Within r²SCAN+rVV10, a sliding α-In2Se3 vdW bilayer (outer cation planes fourfold coordinated, initial stacking AbBcA BaCcB, final stacking AbBcA CbAaC) (at -4% biaxial strain, sites lettered from the bottom, anions in capitals) (remark: not checked against measurements; a layer's own planes slip at some shifts, so it may keep its form only by symmetry; a change to the β form may be easier than sliding) is found to have a sliding barrier of 16.69 meV per unit cell and a sliding barrier per area of 1.289 meV/Å². Within optB86b-vdW, an R-type WS2 homobilayer switching from AbA BcB to AbA CaC stacking by interlayer sliding (under a vertical pressure of 1 GPa, sites lettered from the bottom, anions in capitals) (remark: not checked against measurements; sensitive to the choice of valence shells) is found to have a sliding barrier of 20.45 meV per unit cell, a sliding barrier per area of 2.352 meV/Å² and a peak interlayer shear stress of 649 MPa. a bilayer of α-In2Se3-type Ga2Se3 (fourfold side down) on α-In2Se3-type Ga2Se3 (fourfold side up) sliding from AcBbA BcCaB to AcBbA CaAbC stacking (sites lettered from the bottom, anions in capitals) was studied in r²SCAN+rVV10 (remark: not checked against measurements; a change to the β form may be easier than sliding), where its sliding barrier equals 15.14 meV per unit cell and its sliding barrier per area equals 1.226 meV/Å². a bilayer of α-In2Se3-type Ga2S3 (fourfold side up) on α-In2Se3-type Ga2S3 (fourfold side down) sliding from AbBcA BaCcB to AbBcA CbAaC stacking (sites lettered from the bottom, anions in capitals) was studied in rev-vdW-DF2 (remark: not checked against measurements; sensitive to the choice of valence shells; a change to the β form may be easier than sliding), where its sliding barrier equals 15.69 meV per unit cell and its sliding barrier per area equals 1.385 meV/Å². an R-type MoS2 homobilayer switching from AbA BcB to AbA CaC stacking by interlayer sliding (under a vertical pressure of 2 GPa, sites lettered from the bottom, anions in capitals) was studied in rev-vdW-DF2 (remark: not checked against measurements; sensitive to the choice of valence shells), where its sliding barrier equals 28.26 meV per unit cell, its sliding barrier per area equals 3.262 meV/Å² and its peak interlayer shear stress equals 900 MPa. Within rev-vdW-DF2, antiparallel BL PtSe2 in the AbC AcB → AbC BaC sliding transition (under a vertical pressure of 4 GPa, sites lettered from the bottom, anions in capitals) (remark: not checked against measurements; sensitive to the choice of valence shells) is found to have a sliding barrier of 67.78 meV per unit cell, a sliding barrier per area of 5.678 meV/Å² and a peak interlayer shear stress of 1317 MPa. antiparallel BL SnS2 in the AbC AcB → AbC BaC sliding transition (under a vertical pressure of 8 GPa, sites lettered from the bottom, anions in capitals) was studied in optB86b-vdW (remark: not checked against measurements; sensitive to the choice of valence shells), where its sliding barrier equals 91.52 meV per unit cell, its sliding barrier per area equals 7.849 meV/Å² and its peak interlayer shear stress equals 1834 MPa. Within r²SCAN+rVV10, a parallel bilayer of HfSe2 on ZrSe2 sliding from AbC AbC to AbC BcA stacking (sites lettered from the bottom, anions in capitals, strained to a common lattice) (remark: not checked against measurements) is found to have a sliding barrier (out of AbC AbC stacking) of 29.99 meV per unit cell, a sliding barrier per area (out of AbC AbC stacking) of 2.438 meV/Å², a sliding barrier (out of AbC BcA stacking) of 3.98 meV per unit cell and a peak interlayer shear stress (out of AbC AbC stacking) of 454 MPa. a bilayer of α-In2Se3-type In2S3 (fourfold side up) on α-In2Se3-type In2S3 (fourfold side down) sliding from AbBcA BcAaB to AbBcA CaBbC stacking (sites lettered from the bottom, anions in capitals) was studied in DFT (LDA) (remark: not checked against measurements; a change to the β form may be easier than sliding), where its sliding barrier (out of AbBcA BcAaB stacking) equals 26.65 meV per unit cell, its sliding barrier per area (out of AbBcA BcAaB stacking) equals 2.104 meV/Å² and its sliding barrier (out of AbBcA CaBbC stacking) equals 19.03 meV per unit cell. Within optB86b-vdW, an R-type H-MoTe2 homobilayer undergoing interlayer translation from AbA BcB to AbA CaC registry (under a vertical pressure of 8 GPa, sites lettered from the bottom, anions in capitals) (remark: not checked against measurements; sensitive to the choice of valence shells) is found to have a sliding barrier of 94.20 meV per unit cell, a sliding barrier per area of 8.787 meV/Å² and a peak interlayer shear stress of 2158 MPa. Within r²SCAN+rVV10, an antiparallel bilayer of HfS2 on GaS sliding from AbbA BaC to AbbA CbA stacking (sites lettered from the bottom, anions in capitals, strained to a common lattice) (remark: not checked against measurements) is found to have a sliding barrier (out of AbbA CbA stacking) of 18.56 meV per unit cell, a sliding barrier per area (out of AbbA CbA stacking) of 1.653 meV/Å² and a sliding barrier (out of AbbA BaC stacking) of 8.21 meV per unit cell. a parallel SnS2 (top)/HfS2 (bottom) bilayer along the AbC AbC → AbC BcA sliding path (sites lettered from the bottom, anions in capitals, strained to a common lattice) was studied in r²SCAN+rVV10 (remark: not checked against measurements), where its sliding barrier (out of AbC AbC stacking) equals 19.43 meV per unit cell, its sliding barrier per area (out of AbC AbC stacking) equals 1.693 meV/Å², its sliding barrier (out of AbC BcA stacking) equals 8.37 meV per unit cell and its peak interlayer shear stress (out of AbC AbC stacking) equals 364 MPa. Within optB86b-vdW, antiparallel BL HfS2 in the AbC AcB → AbC BaC sliding transition (under a vertical pressure of 2 GPa, sites lettered from the bottom, anions in capitals) (remark: not checked against measurements; sensitive to the choice of valence shells) is found to have a sliding barrier of 22.44 meV per unit cell, a sliding barrier per area of 1.986 meV/Å² and a peak interlayer shear stress of 477 MPa. Within optB86b-vdW, antiparallel BL HfSe2 in the AbC AcB → AbC BaC sliding transition (under a vertical pressure of 4 GPa, sites lettered from the bottom, anions in capitals) (remark: not checked against measurements; sensitive to the choice of valence shells) is found to have a sliding barrier of 36.84 meV per unit cell, a sliding barrier per area of 3.060 meV/Å² and a peak interlayer shear stress of 712 MPa. an antiparallel vdW heterojunction of 1L SnS2 on 1L ZrS2 during interlayer slip from AbC-AcB to AbC-BaC (sites lettered from the bottom, anions in capitals, strained to a common lattice) was studied in r²SCAN+rVV10 (remark: not checked against measurements), where its sliding barrier (out of AbC AcB stacking) equals 20.14 meV per unit cell, its sliding barrier per area (out of AbC AcB stacking) equals 1.731 meV/Å², its sliding barrier (out of AbC BaC stacking) equals 8.23 meV per unit cell and its peak interlayer shear stress (out of AbC AcB stacking) equals 373 MPa. Within rev-vdW-DF2, a parallel bilayer of MoSe2 sliding from AbA BcB to AbA CaC stacking (under a vertical pressure of 0.5 GPa, sites lettered from the bottom, anions in capitals) (remark: not checked against measurements; sensitive to the choice of valence shells) is found to have a sliding barrier of 20.86 meV per unit cell, a sliding barrier per area of 2.220 meV/Å² and a peak interlayer shear stress of 590 MPa. Within r²SCAN+rVV10, a parallel bilayer of PtSe2 on GaSe sliding from AbbA BcA to AbbA CaB stacking (sites lettered from the bottom, anions in capitals, strained to a common lattice) (remark: not checked against measurements) is found to have a sliding barrier (out of AbbA CaB stacking) of 18.23 meV per unit cell, a sliding barrier per area (out of AbbA CaB stacking) of 1.522 meV/Å² and a sliding barrier (out of AbbA BcA stacking) of 15.68 meV per unit cell.